DFT results

harmonic transition-state theory on rev-vdW-DF2 predicts that *CH2C(O)CHC(CH2)O → *CH2C(O)CHC(CH)O + *H over Rh(111) (remark: this method missed its lab check on barriers) has a log10(kf/s⁻¹) at 200 °C of 3.2, a log10(kf/s⁻¹) at 300 °C of 5.1, a log10(kf/s⁻¹) at 400 °C of 6.4 and a log10 of the site-normalized backward rate constant in s⁻¹ at unit coverages, 300 °C of 7.8.

LDA gives polar orthorhombic (space group No. 29) Hf0.5Zr0.5O2 co-substituted with La (6.25% of cation sites) and Sc (6.25% of cation sites) plus compensating O-site vacancies (3.12% of O sites) (0 GPa, one Hf14Zr14La2Sc2O62 quasirandom supercell, lowest of the unconstrained ferroelectric switching paths found, 32 formula units) (remark: not checked against measurements; the polar phase is strongly distorted) a barrier height for polarization switching of 84.5 meV per formula unit.

HSE06 predicts that oxygen vacancy (V_O) close to the interface between amorphous SiO2 and amorphous InGaZnO4 (layer: amorphous SiO2, distance from interface 2: 3.0 Å, bonded atoms: 2 Si) (remark: one site in one model; not converged with the cell's size; this method missed its lab check) has an effective electron correlation energy, U_eff, of the defect in charge state +1 of -3.36 eV.

LDA predicts that the polar Pca2₁ phase of HfO2 with 6.25 cat.% Sc and compensating vacancies on 1.56% of O sites ((001) layer biaxially strained by 0%, one Hf30Sc2O63 quasirandom cell, no configurational averaging) (remark: not checked against measurements) has a mean static dielectric constant at fixed strain of 20.9, a κ along the surface normal of the film (static, fixed strain) of 21.4, an orientationally averaged ε∞ of 5.12, a long-axis (a) static dielectric constant, strain-clamped of 18.8, a static dielectric tensor component ε22 at constant strain of 22.7 and a κ along the polar axis c (static, fixed strain) of 21.4.

HSE06-D3(BJ)//r2SCAN+rVV10 gives the reaction Hf(acnac)* + Hacnac(g) → Hf(acnac)2* + H* (on O) (acnac = 4-iminopent-2-en-2-olate) at a top Hf atom (originally bonded to 5 O) on amorphous HfO2 with an unpassivated surface (1.19 nm² surface cell) (remark: not checked against measurements; a state may be metastable; one patch of a glass that a learned potential made) a reaction energy of the ligand's uptake of -0.88 eV.

HISS + transition-state theory with r2SCAN prefactors gives interstitial molecular H2 in amorphous In-Ga-Zn-O with In:Ga:Zn of 4:2:3 (sites beside voids, averaged) (remark: a learned potential made the glass; not checked against measurements) a log10 of the per-second rate, lowest barrier, for H2 → metal-site H + hydroxyl at charge 0 and 100 °C of 5.9, a log10 of the per-second rate, lowest barrier, for H2 → metal-site H + hydroxyl at charge 0 and 250 °C of 7.7 and a log10 of the per-second rate, lowest barrier, for H2 → metal-site H + hydroxyl at charge 0 and 400 °C of 8.8.

HSE06-D3(BJ)//r2SCAN+rVV10 gives the ligand transfer O* + Hacac → O-H* + acac*, which hands acac to a top Mo atom (originally bonded to 6 O) on bare α-MoO3(010) (1.29 nm² cell) (remark: not checked against measurements; the slab may be too thin) an E_ads of the reactant prior to reaction (more negative = stronger binding) of -0.38 eV, an energy change from the separated reactants to the product of 0.34 eV and an energy of reaction at the most stable site found, referenced to the separated reactants of -0.02 eV.

transition-state theory on PBEsol predicts that a single W adatom at an A step (with a square microfacet) of Pt(111) (remark: the same calculation in r2SCAN+rVV10 missed its lab check on barriers; the adatom is metastable, as it's lower once it enters or rearranges the surface; the prefactor is assumed, and may be tenfold off) has a ledge-diffusion hop rate per path along the step bottom at 25 °C of 3.9e-08 s⁻¹, a ledge-diffusion hop rate per path along the step bottom at 100 °C of 0.00041 s⁻¹, a ledge-diffusion hop rate per path along the step bottom at 250 °C of 16 s⁻¹ and a ledge-diffusion hop rate per path along the step bottom at 400 °C of 5500 s⁻¹.

HSE06 + Boltzmann transport with a constant mean free path gives rhombohedral Lu3Pt4 (R-3) (after r2SCAN structural relaxation) (remark: the same calculation in r2SCAN missed its lab check; the mean Hall coefficient's sign depends on the scattering that is assumed) an ordinary Hall effect (OHE) coefficient in a weak a-axis magnetic field at 295 K (negative for electrons) of 3.66 ×10⁻¹⁰ m³/C, a RH (ordinary, B → 0, B ∥ c, T = 295 K, negative if electron-like) of 0.906 ×10⁻¹⁰ m³/C and an ordinary RH at 295 K (low-field limit, directional average, negative if electron-like) of 2.74 ×10⁻¹⁰ m³/C.

r2SCAN+rVV10 predicts that one N atom on pristine 2D SiO2 (freestanding hexagonal bilayer) (where the atom lands) has a total m_spin of 3 μB.

r2SCAN predicts that an In atom (bonded to 5 O at 2.08 to 2.17 Å) in amorphous phase of In-Ga-Zn-O with 2:1:2 cation stoichiometry (non-defective cell, melt-quench realization 2) (remark: such values missed their lab check, which had only other elements; a learned potential made the glass) has an indium-115 quadrupolar coupling C_Q of 185 MHz and an asymmetry ηQ of the quadrupole coupling tensor of 0.74.

PBEsol predicts that the bcc Mo(110) / 7.5 Cl atoms per nm² / CsCl-type NiAl(110) junction (lower crystal first, 9:6 ratio of surface cells, max. strain 2.5%, 16° between close-packed directions of adjacent crystals) (remark: the same calculation in r2SCAN missed its lab check; an idealized interface) has a W_sep,min of 0.44 J/m2.